Calculated properties

formula; space group; functional; volume per atom [Å³/atom]
monoclinic yttrium nickel hafnium nitride Y3NiHfN5; P2_1/c; r2SCAN meta-GGA; 12.7
Al2TaO5; P21/c; r2SCAN meta-GGA; 9.9